Computed values

Within DFT (r2SCAN), LuScNi4B4C2 (112) in P4/mmm, tetragonal (spin polarisation off) is found to have an E_vac − E_F of 4.3 eV. Within DFT (r2SCAN), Ti3Si2N6 (0001) in P-3m1, trigonal is found to have an E_vac − E_F of 5.1 eV. MoTc2Si (211) in P4/mmm, tetragonal was studied in DFT (PBEsol), where its E_vac − E_F equals 4.5 eV. LiRh2Ga3 (0001) in P-3m1, trigonal was studied in DFT (PBEsol), where its E_vac − E_F equals 3.5 eV.